Calculated properties

Ti8C3N2 [#12], Nb substitutional on Ti (next to 3 C and 1 N), site fraction 1/16 | DFT-HSE06 | density of states within about 0.4 eV of the Fermi level: 0.357 states/eV per atom
Ga5NAs4 [Imm2], neutral Ga vacancy (next to 1 N), 30-atom cell | DFT-r2SCAN | density of states within about 0.4 eV of the Fermi level: 0.253 states/eV per atom
VRh2Ga [#123], Ru substitutional on Rh, site fraction 1/16 | DFT-r2SCAN (remark: doubtful: the cells may differ in a second way, such as a distortion that only some of them made, so their differences needn't come from the stated change) | density of states within about 0.4 eV of the Fermi level: 0.622 states/eV per atom
RuFeP2 [#26], Mn substitutional on Fe, site fraction 1/8 | MS-PBEl | density of states within about 0.4 eV of the Fermi level: 0.319 states/eV per atom | spin polarisation near the Fermi level: -20.03 % | net spin moment of the cell: 1.756 μB | largest spin moment on one atom: 0.560 μB
VS [#187], Ti substitutional on vanadium, site fraction 1/18 | r2SCAN+D3(BJ)-ATM+SOC | density of states within about 0.4 eV of the Fermi level: 0.681 states/eV per atom
Cs2ZnF5 [#123] | TM (remark: doubtful: the average over energy may be far from the value at the Fermi level itself, and can even change the other way) | density of states within about 0.4 eV of the Fermi level: 0.556 states/eV per atom
Y4SiSb2 [#122] | SCAN+rVV10 | density of states within about 0.4 eV of the Fermi level: 0.765 states/eV per atom
Au6Cu3Ga2 [#2], neutral antisite Au on the Ga sublattice, periodic cell with 33 atoms | DFT-HSE06 | density of states within about 0.4 eV of the Fermi level: 0.230 states/eV per atom
WMo3S2Te6 [Pm] | mBEEF | density of states within about 0.4 eV of the Fermi level: 0.297 states/eV per atom
TiW2Mn [#216] | BEEF-vdW | density of states within about 0.4 eV of the Fermi level: 0.686 states/eV per atom
Sc2TeSe [#123] | PBEsol+SOC | density of states within about 0.4 eV of the Fermi level: 0.757 states/eV per atom
WRh3 [#194], Au substitutional on W, site fraction 1/6 | DFT-HSE06 | density of states within about 0.4 eV of the Fermi level: 0.656 states/eV per atom
Sc2AsSb [#12] | SOGGA11 | density of states within about 0.4 eV of the Fermi level: 0.211 states/eV per atom
Mg5Sc6Al [#65], neutral vacancy on the Sc sublattice (next to 1 Al, 7 Mg and 6 Sc), periodic cell with 36 atoms | DFT (LDA) | density of states within about 0.4 eV of the Fermi level: 1.027 states/eV per atom
Sr2Ni3 [#64] | mBEEF | density of states within about 0.4 eV of the Fermi level: 0.739 states/eV per atom
Mo3VSe3Te5 [#156], Al substitutional on Mo (site 2 of 3), site fraction 1/9 | rVV10 | density of states within about 0.4 eV of the Fermi level: 0.419 states/eV per atom | spin polarisation near the Fermi level: -7.04 % | net spin moment of the cell: 2.768 μB | largest spin moment on one atom: 0.935 μB
Ca2AgPdZn [#15] | DFT-r2SCAN | density of states within about 0.4 eV of the Fermi level: 0.476 states/eV per atom | energy of mixing from Ca2Pd2Zn and Ca2Ag2Zn in the Immm structure: 9.513 meV/atom
Ca2Pt2In3Ga [Cm] | HSE03 | density of states within about 0.4 eV of the Fermi level: 0.353 states/eV per atom
MgRh2BiO6 [R3], C substituting for O (3-fold site), 1 in 24 | r2SCAN+rVV10 | density of states within about 0.4 eV of the Fermi level: 0.257 states/eV per atom
Y6NiSi2 [#189] | DFT-r2SCAN | density of states within about 0.4 eV of the Fermi level: 1.166 states/eV per atom | shear modulus (Hill average): 25.70 GPa | Young's modulus (Hill average): 68.07 GPa | elastic constant C11: 93.64 GPa | elastic constant C12: 63.18 GPa | elastic constant C13: 46.28 GPa
Pd3NiSe6 [#146], Br substitutional on Se (site 1 of 2), site fraction 1/24 | DFT-PBEsol (remark: doubtful) | density of states within about 0.4 eV of the Fermi level: 0.496 states/eV per atom
Hf2Ge [I4/mcm] | HISS | density of states within about 0.4 eV of the Fermi level: 0.267 states/eV per atom
Mg2Fe3P [R-3m] | DFT (LDA) (remark: not the ground state) | density of states within about 0.4 eV of the Fermi level: 0.895 states/eV per atom | spin polarisation near the Fermi level: -32.32 % | largest spin moment on one atom: 1.586 μB
LaRh6Ge3As [#187], Zn substitutional on Ge, site fraction 1/9 | DFT-HSE06 | density of states within about 0.4 eV of the Fermi level: 0.281 states/eV per atom